polar orthorhombic (Pca21) HfO2 with La on 6.25% of the cation sites, Al on 6.25% of the cation sites and compensating vacancies on 3.12% of the O sites, stress-free, one quasi-random Hf28La2Al2O62 cell, single domain, axis 1 the long one and 3 along the polarization as counted from fluorite / r2SCAN (remark: not checked against measurements; the polar phase is strongly distorted) / piezoelectric coefficient e33: -1.68 C/m² / piezoelectric coefficient e31: -1.80 C/m² / piezoelectric coefficient e32: -1.79 C/m² / piezoelectric coefficient e15: -0.24 C/m² / piezoelectric coefficient e24: 0.71 C/m²
aqueous cleavage of the Si-H bond of Si-H on the dimer of a nine-atom cage cut from Si(100) and capped with H (a cluster model of silicon) by water, 3 further explicit waters, in pure water, associative path / r2SCAN-D4/SMD//B3LYP-D4 (remark: this method missed its lab check; in ωB97M-V/SMD it lies below a neighboring minimum, so is no barrier from that side) / Gibbs free energy of the first transition state (Si-O bond formation and 2 H transfers) relative to the separated reactants at 25 °C: 101.0 kJ/mol
initially bare anatase TiO2(101), after adsorbing 7.8 HBr per nm², removal of one surface atom as TiBr4(g), 1.16 nm² cell / r2SCAN+rVV10 (remark: not checked against measurements; a rebuilt layer, which a real surface needn't reach; an upper bound) / E_removal (easiest site found, any ligands from the surface): 3.22 eV
HCN(ads) → CH(ads) + N(ads) on NiAl(110) with mixed Al/Ni termination / rev-vdW-DF2 (remark: this method missed its lab check) / reaction barrier measured from the adsorbed reactant: 1.30 eV / Ea,app (from the gas-phase reactant): 0.08 eV
SF4 adsorbed on bare Ge(100), with buckled dimers (p(2×2)), coverage 0.78 per nm², reacted: split into SF2 (on Ge) and 2 × F (on Ge), 2 S-F bonds opened / rev-vdW-DF2//r2SCAN+rVV10 (remark: the same calculation in r2SCAN+rVV10 missed its lab check; other products may be lower) / reactive chemisorption energy, gas-phase reference (negative = exothermic): -2.78 eV
an isolated pair of neutral Nb and Pt atoms, lowest electronic state found, spin-unrestricted / scalar-relativistic r2SCAN / net number of unpaired electrons at 0.35 Å: 1 / net number of unpaired electrons at 0.4 Å: 1 / net number of unpaired electrons at 0.45 Å: 3 / net number of unpaired electrons at 0.5 Å: 5 / net number of unpaired electrons at 0.6 Å: 5 / net number of unpaired electrons at 0.7 Å: 3
bare Ru(0001), reaction Hf(NMe2)4 → Hf(NMe2)3* + NMe2* (Hf(NMe2)4 = tetrakis(dimethylamido)hafnium) at a full inhibitor layer of 1-hexyne (bound by BuCCH → C6H9* + ½ H2; 6.3 per nm²), less one molecule per cell,, 1.57 nm² cell, gas at 10 Pa / transition-state theory on optB88-vdW//r2SCAN+rVV10 (remark: not checked against measurements; from a constrained structure, not a true saddle; the final products' energy is unknown; with estimated vibrations) / log10 of the net turnover frequency in s⁻¹ at 150 °C, neglecting competing reactions: -66.5 / log10 of the net turnover frequency in s⁻¹ at 250 °C, neglecting competing reactions: -55.1 / log10 of the net turnover frequency in s⁻¹ at 350 °C, neglecting competing reactions: -47.3
amorphous mixed oxide of indium, gallium and zinc in the atomic proportions 1:2:1, O atom (neighbours Ga at 1.89 Å (which has 3 O), Ga at 1.90 Å (5 O), Ga at 2.09 Å (5 O), Zn at 2.23 Å (5 O); 3.09 Å from the defect) at an O vacancy (charge +1; the missing O was bonded to 2 Ga and 1 Zn; nearest metals Ga at 1.7 Å, Zn at 2.0 Å, Ga at 2.6 Å, Zn at 3.4 Å and Ga at 3.5 Å) / LAK on r2SCAN geometries (remark: not checked against measurements; a learned potential made the glass; this form is never the stable one in HSE06) / contact hyperfine parameter for O-17: -65.4 MHz / smallest-magnitude ¹⁷O A-tensor principal component: -56.0 MHz / ¹⁷O HFC tensor principal value of intermediate magnitude: -56.3 MHz / ¹⁷O HFC tensor principal value of greatest magnitude: -84.0 MHz
single rhenium adatom on suspended monolayer HfSe2 (1T polytype) without defects / r2SCAN+rVV10 (remark: this method missed its lab check; may not be converged) / most favorable site energy measured from bulk rhenium: 4.31 eV / relative energy of the pass-through transition state (zero: Re atom in its bulk): 5.62 eV
hydroxyl-covered (0001) face of alpha-Al2O3 with 15.3 bridged OH groups/nm², band of the bend of OH bonded to two Al (the higher in wavenumber of 2 such; one mode per cell) at the reacting site before the step O-H* + SiH2Cl2 → O-SiH2Cl* + HCl, 1.4 nm² cell / PBEsol (remark: such values missed their lab check in r2SCAN+rVV10) / harmonic frequency ω: 906 1/cm
methylated amorphous SiO2 (a model of SiOCH), with 2.8 Si-CH3 and 1.4 OH per nm², carrying the product of O-H* + Ru(EtCp)(dmpd) → O-Ru(EtCp)* + Hdmpd, H2 adsorbed, 1.45 nm² cell / transition-state theory on optB88-vdW//r2SCAN+rVV10 (remark: not checked against measurements; one patch of a glass that a learned potential made; the precursor's own reaction is doubtful; the slab may have a lower form) / molecular desorption activation energy from the local Arrhenius slope at 250 °C: 0.28 eV / common logarithm of k_des in s⁻¹ for the molecularly adsorbed species leaving intact at 150 °C: 12.0 / common logarithm of k_des in s⁻¹ for the molecularly adsorbed species leaving intact at 250 °C: 12.6 / common logarithm of k_des in s⁻¹ for the molecularly adsorbed species leaving intact at 350 °C: 13.1
gas-phase negative ion formation via e⁻ + C2H5I → CH3CHI⁻ + H, parent molecule: iodoethane / B2GP-PLYP-D3(BJ)//ωB97X-D3(BJ) (remark: not checked against measurements) / thermodynamic energy threshold E_thr at 0 K: 3.27 eV
amorphous mixed oxide of indium, gallium and zinc in the atomic proportions 5:1:3, O atom (neighbours Ga at 1.84 Å (which has 3 O), Zn at 2.03 Å (4 O), Zn at 2.11 Å (4 O), In at 2.32 Å (5 O); 2.86 Å from the defect) at an O vacancy (charge +1; the missing O was bonded to 2 In, 1 Ga and 1 Zn; nearest metals Ga at 2.1 Å, In at 2.2 Å, In at 2.5 Å, Zn at 2.5 Å and In at 3.5 Å) / HSE06 on r2SCAN geometries (remark: a learned potential made the glass; the structure isn't a minimum in HSE06; it may ionize in a larger cell; this form is never the stable one in HSE06) / s-orbital spin population in the atom's PAW sphere: 0.008 electrons / p-orbital spin population in the atom's PAW sphere: 0.050 electrons
gaseous Nb(NH2NH)F4 / ωB97X-D3(BJ) / electric dipole moment: 6.75 D
hexagonal BN, Sr_B / DD-RSH-CAM (remark: this method missed its lab check) / charge-state transition level (1+/0) referenced to the VBM: 2.00 eV / charge-state transition level (1+/0) under the CBM: 4.73 eV / charge-state transition level (0/1−) referenced to the VBM: 2.96 eV / charge-state transition level (0/1−) under the CBM: 3.77 eV
gas-phase ligand exchange Ir(acac)(cod) + BH3 → IrH(cod) + BH2OC(CH3)(CHC(CH3)(O)), acac: acetylacetonate, cod: 1,5-cyclooctadiene / ωB97X-D3(BJ) / reaction entropy ΔSr (298 K, 1 bar): 38.6 J/(mol K) / vibrational zero-point term in ΔrH: 10.2 kJ/mol
c-Si, Ca_i, charge +1, spin 1/2, about C3v symmetry, nucleus: Si with 4 Si at 2.34 to 2.50 Å and 1 Ca at 2.83 Å, 2.83 Å from the atom with the most spin, mean of 3 alike / DD-PBE0 on HSE06 geometries (remark: probably depends on the cell's size; the isotropic part lacks core polarization) / ²⁹Si isotropic hf coupling (Axx + Ayy + Azz)/3: -0.40 MHz / ²⁹Si dipolar hyperfine coupling T (A∥ = a_iso + 2T): -3.88 MHz
interstitial Sb in organosilicate glass (SiCOH) with a CH3/Si ratio of 2/3, mean over cells' lowest sites / r2SCAN+rVV10 on r2SCAN geometries (remark: not checked against measurements; the glass is a bond-switching model) / charge-state transition level (2+/1+) referenced to the VBM: 0.31 eV / charge-state transition level (1+/0) referenced to the VBM: 2.50 eV / charge-state transition level (0/1−) referenced to the VBM: 4.66 eV
the gas-phase silylation IrCl(CO)3 + Si2H6 → Ir(SiH3)(CO)3 + SiH3Cl / r2SCAN-D4 on a saddle from the learned potential OrbMol-v2 (remark: not checked against measurements; DFT didn't confirm this saddle) / electronic energy of the singlet transition state relative to the separated reactants: 39.1 kJ/mol
Si3Ge (P-4m2) with Sb on 0.694% of the Si sites (2.5×10²⁰ cm⁻³), ordered alloy, periodic array of neutral dopants, site beside 2 Si and 2 Ge, at the undoped r2SCAN lattice, site symmetry mm2, no spin-orbit coupling / TASK on r2SCAN geometries (remark: not checked against measurements; another form is close in energy, and other methods may prefer it) / Fermi energy measured from the bottom of the conduction band for rigid filling of the undoped host bands with as many electrons: 0.297 eV / D(EF) for rigid bands of the pure host at matched electron density: 2.2e+21 per eV per cm³
isolated C⁰–Al⁰ atom pair, lowest electronic state found, the interaction energy over the bare nuclei's repulsion / scalar-relativistic r2SCAN (remark: not checked against measurements) / screening function φ(1.3 Å): 0.00486 / screening function φ(1.4 Å): 0.00142 / screening function φ(1.5 Å): -0.000981 / screening function φ(1.6 Å): -0.00300
GeO2/Ge(001) (model 2), mean line of the regular Ge atoms inside the Ge in a stack / HSE06 ΔSCF (remark: one small model of the interface) / difference of the Ge 2p binding energy from that of gaseous GeH4 (the solid's counted from the valence band maximum of Ge, and the gas's from the vacuum level): -7.54 eV
gas-phase dissociation Ir(EtCp)2 → Ir(EtCp) + EtCp / r2SCAN-D4//ωB97X-D3(BJ) (remark: not checked against measurements) / BDE at 0 K: 4.41 eV
free-electron attachment to gas-phase Sn(NH2) producing the atomic tin anion and neutral NH2 / B2GP-PLYP-D3(BJ)//ωB97X-D3(BJ) (remark: not checked against measurements) / thermodynamic energy threshold E_thr at 0 K: 1.91 eV
β-Si3N4 (P6_3/m, No. 176), H_i-P_Si complex, net spin 0 μB at charge +2 and 1 μB at charge +1, in a metastable form at charge +1 / HISS (remark: one charge is never the lowest (negative U); the pair isn't bound at some charges; such barriers missed their lab check, and real ones can be far lower) / Marcus barrier height for electron trapping at the defect with charge +2: 0.01 eV / hole capture barrier Eb (classical, CCD, initial charge state q = +1): 1.09 eV / Marcus barrier for hole capture in charge state +1: 1.60 eV
Zn-doped wurtzite Al0.67Sc0.33N with 6.25% cation substitution and compensating N vacancies on 2.08% of N sites, stress-free, one quasi-random Al29Sc16Zn3N47 cell, single domain / r2SCAN (remark: the same calculation in r2SCAN+rVV10 missed its lab check) / d33: 21.6 pm/V / d31: -7.8 pm/V / d15: -2.8 pm/V / effective piezoelectric coefficient d33,f of a clamped film along c: 12.08 pm/V
AlCl2 on Al-terminated gamma-TiAl(110) / rev-vdW-DF2 / smallest bond length between Al of the adsorbate and Ti of the surface: 2.58 angstrom / shortest Al-Al bond length at the adsorbate/surface interface: 2.83 angstrom / smallest bond length between Cl of the adsorbate and Al of the surface: 2.66 angstrom / r_max(Al–Cl), adsorbate-internal bonds: 2.24 angstrom
amorphous mixed oxide of indium, gallium and zinc in the atomic proportions 1:4:1, Zn atom (bonded to 5 O; to 4 O without the defect; 3.70 Å from the defect) at an O vacancy holding one H (charge -1; as H on metal; the missing O was bonded to 3 Ga; nearest metals Ga at 1.8 Å, Ga at 2.0 Å, Ga at 2.3 Å, In at 2.8 Å and Ga at 2.9 Å) / HSE06 on r2SCAN geometries (remark: such values missed their lab check; a learned potential made the glass; metals trap two of the electrons, and in HSE06 such forms are almost never as stable as charge +1; includes a lasting rearrangement of the glass) / ⁶⁷Zn quadrupolar coupling constant C_Q: 27.4 MHz
process CHF2CF2CH2F(g) + e⁻ → CHF2CFCH2F(g) + F⁺(g) + 2e⁻, parent molecule: 1,1,2,2,3-pentafluoropropane / CCSD(T)//ωB97X-D3(BJ) / thermodynamic energy threshold E_thr at 0 K: 22.39 eV
an isolated pair of neutral Zr and Pb atoms, lowest electronic state found, relative to the separate atoms / scalar-relativistic LDA (remark: not checked against measurements) / pair interaction energy at an interatomic distance of 0.8 Å: 733.8 eV / pair interaction energy at an interatomic distance of 0.9 Å: 450.1 eV / pair interaction energy at an interatomic distance of 1 Å: 284.6 eV
gas-phase dissociative electron attachment e⁻ + acnac → CH3C(O)CHC(CH3)NCH2⁻ + H, parent molecule: the neutral radical of the 4-methylamino-3-penten-2-onato ligand / r2SCAN-D4//ωB97X-D3(BJ) (remark: not checked against measurements) / thermodynamic energy threshold E_thr at 0 K: 1.00 eV
low-density amorphous InGaZnO4 (5.24 g/cm³), O atom (bonded to 3 In; 3.18 Å from the defect) at interstitial H (charge -1; as a hydroxyl; nearest metals In at 2.6 Å, In at 2.6 Å, Ga at 2.7 Å, Ga at 2.8 Å and In at 2.8 Å) / LAK on r2SCAN geometries (remark: such values missed their lab check; a learned potential made the glass; metals trap two of the electrons, and in HSE06 such forms are almost never as stable as charge +1) / ¹⁷O quadrupole coupling C_Q (eQV_zz/h): 4.65 MHz